Computed values

According to r2SCAN ΔSCF on r2SCAN+rVV10 geometries, a surface Hf atom (bonded to 6 O, and to 2 F of the adsorbate; 1.3 Å below the adsorbate-free surface's top heavy atom) beside reacted XeF2 (split into Xe (with no bond to the surface) and 2 × F (on Hf)) on (001)-oriented monoclinic HfO2 after surface hydroxylation (7.6 × 10¹⁴ OH/cm² in bridging sites) (adsorbed at an areal density of 0.95/nm²) (remark: its lab check passed, but had no case like this; other products may be lower; less sure for a transition metal in a compound) has a Hf 4f7/2 binding energy shift relative to the substrate peak of 0.47 eV, an initial-state contribution to the Hf 4f7/2 core-level shift relative to the substrate peak of 0.21 eV and a ΔBE_final(Hf 4f7/2) vs. substrate peak of 0.26 eV.